Calculated properties

When the step from cyclo[CCHCHCHCH]* and O* (initial state) to cyclo[CCCHCHCH]* and OH* (final state) on the Mo(111) facet is calculated with rev-vdW-DF2 (remark: not checked against measurements), the reaction energy with each species adsorbed separately is -0.12 eV.

We ran rev-vdW-DF2 on the reaction COOH* → CO2* + H* on Si-terminated C49-TiSi2(021) (axes a < c < b) (remark: not checked against measurements) and found that its reaction energy with each species adsorbed separately is -0.14 eV.

We ran optB88-vdW//rev-vdW-DF2 on the reaction Ru(CH2CHCHCH2)(PhEt)* → Ru(CH2CHCHCH)(PhEt)* + H* on Ru(10-11) (PhEt: ethylbenzene) (remark: this method puts whole depositions too far uphill) and found that its reaction energy with each species adsorbed separately is -0.01 eV.

When the reaction SiHSiH3(g) + H* → SiH2(SiH3)* (insertion in a surface bond) at a surface Ge atom next to Si on H-terminated Si(001)-(2×1) (2.36 nm² cell) is calculated with ωB97M-V//r2SCAN+rVV10 (remark: not checked against measurements; a structure isn't fully relaxed), the energy change on going from the separated reactants to the product is -2.94 eV.

When the reaction Al(C2H5)3Br* → Al(C2H5)2Br* + C2H5* on Al-terminated Al3Ta(110) is calculated with optB88-vdW//rev-vdW-DF2 (remark: this method puts whole depositions too far uphill), the reaction energy with each species adsorbed separately is -0.53 eV.

When scission of SiH$_{3}$F* into SiH$_{3}$* and F* on the (011) face of IrSi terminated by Si (axes b < a < c) is calculated with rev-vdW-DF2 (remark: not checked against measurements), the reaction energy with each species adsorbed separately is -1.66 eV.

We ran HSE06-D3(BJ)//r2SCAN+rVV10 on the etch step (*O)3Si(CH3) + HF(g) + HF(g) → (*O)2SiF(CH3) + *OH + HF(g) (HF breaking the Si-O back bond, with a second HF as the proton's relay) on a-SiO$_{2}$ surface at a coverage of 4.1 Si-CH$_{3}$ nm⁻² (at the Si that starts bonded to O at 1.62, O at 1.64, O at 1.67 and C at 1.85 Å, whose 1.62 Å bond breaks, 1.45 nm² cell) (remark: not checked against measurements; may include the release of crowding strain; one patch of a glass that a learned potential made; one site of one small amorphous model) and found that its reaction energy ΔE$_{r}$ (free reactants → free products) is -0.08 eV and its energy change on forming the adsorbed products from the separated reactants is -0.42 eV.

When the reaction IrO(EtCp)* → Ir(EtCp)* + O* on Ir(211) is calculated with r2SCAN+rVV10//rev-vdW-DF2 (remark: this method puts whole depositions too far uphill), the reaction energy with each species adsorbed separately is -0.98 eV.

We ran HSE06-D3(BJ)//r2SCAN+rVV10 on the reaction Ga(CH3)3(g) → Ga(CH3)2* + CH3* (dissociative adsorption) at two atoms of one trimer (bare As and bare As) on bare GaAs(111)B-(2×2) (1.66 nm² cell) (remark: not checked against measurements; other bonds change too) and found that its energy change on going from the separated reactants to the product is -0.02 eV.

When the reaction SiMe3(NEt2) → SiMe3* + NEt2* (SiMe3(NEt2) = (diethylamino)trimethylsilane) on bare W(110) (1.13 nm² cell) is calculated with r2SCAN+rVV10 (remark: not checked against measurements), the reaction energy before product desorption, relative to the separated reactants, with the surface annealed is -2.54 eV.

When the CH$_{2}$CO* + O* → CHCO* + OH* step on the (111) surface of Ni is calculated with RPBE//rev-vdW-DF2 (remark: not checked against measurements), the reaction energy with each species adsorbed separately is -0.17 eV.

We ran RPBE//rev-vdW-DF2 on the reaction H2O* → OH* + H* on Al/Co-terminated CoAl(110) (remark: not checked against measurements) and found that its reaction energy with each species adsorbed separately is -0.79 eV.